{"formula": "a-SiO₂ with a surface OH coverage of 4.1 per nm²", "case": "reaction O-H* + Ru(EtCp)2 → O-Ru(EtCp)* + EtCpH (Ru(EtCp)2 = bis(ethylcyclopentadienyl)ruthenium) at a full inhibitor layer of (dimethylamino)dimethyl(3,3,3-trifluoropropyl)silane (bound by SiMe2(C2H4CF3)(NMe2) + H* → SiC5H10F3* + C2H7N; 2.1 per nm²), lateral cell area: 1.45 nm²", "xc": "r2SCAN+rVV10", "remark": "an unconfirmed saddle; one patch of a glass that a learned potential made; the slab has a lower form", "interatomic distance between the reacting hydrogen and carbon atoms at the transition state [Å]": 1.37, "interatomic distance between the reacting ruthenium and oxygen atoms at the transition state [Å]": 2.24, "interatomic distance between the reacting oxygen and hydrogen atoms at the transition state [Å]": 1.22, "TS Ru–C distance (reacting, shortest of 5) [Å]": 2.15, "reacting ruthenium–carbon distance at the transition state, longest of 5 [Å]": 3.03}